Computed values

With ωB97X-D3(BJ), we obtain for the transition state of the gas-phase abstraction SiH3Cl + H → SiH3 + HCl (doublet path) a bond-breaking Si···Cl distance of 2.36 angstrom, a bond order (Mayer) of the Si–Cl bond undergoing cleavage of 0.68, an incipient H–Cl bond distance of 1.49 angstrom and a Mayer bond order (MBO) of the H–Cl bond being formed of 0.54.
Calculations on an inhibitor layer of pentanenitrile (bound by BuCN → C5H8N* + ½ H2) on bare Ru(0001) (1.57 nm² cell) with optB88-vdW//r2SCAN+rVV10 (remark: r2SCAN+rVV10 missed its lab check on layers' densities and losses) yield a reaction energy per added molecule from 0 to 0.6 per nm² of -1.31 eV, a reaction energy per added molecule from 0.6 to 1.3 per nm² of -1.25 eV, a reaction energy per added molecule from 1.3 to 1.9 per nm² of -1.08 eV, a reaction energy per added molecule from 1.9 to 2.5 per nm² of -0.77 eV and a reaction energy per added molecule from 2.5 to 3.2 per nm² of 0.57 eV.
Calculations on the (B_Mg + H_i) complex in periclase (magnesia) (charge 0, atom: O with 1 B at 1.56 Å and 5 Mg at 2.07 to 2.32 Å, 1.6 Å from the defect) with r2SCAN ΔSCF (remark: such values missed their lab check) yield an O 1s core-electron binding energy shift (ΔCEBE) relative to the pristine lattice of 1.01 eV, an initial-state contribution to the O 1s core-level shift relative to the perfect crystal of 1.03 eV and a core-hole screening component of the oxygen 1s XPS chemical shift vs. the defect-free crystal of -0.02 eV.
Calculations on the gas-phase reaction Zr(NHMe)4 → ZrH(NHMe)3 + HN=CH2 with ωB97M(2)//PBE0-D3(BJ) (remark: not checked against measurements) yield a 298 K reaction enthalpy of 201.3 kJ mol⁻¹.